Simulation summary

orthorhombic SnAg (Pmma) by PET-OMAD-S (machine-learned potential) -> formation enthalpy 0.04 eV per atom
L10 PdMn by optB88-vdW (remark: not the ground state) -> lowest zone-center optical phonon frequency (negative if imaginary) 187.8 cm^-1
monoclinic LaHS₂ (P2₁/m) by PET-MAD-S 1.6 (machine-learned potential) (remark: doubtful: the cell is unstable against strain in DFT) -> bulk elastic modulus 43 GPa
trigonal Tl₂CsI₃ (P3̄m1) by rSCAN -> mean atomic volume 48.5 Å^3/atom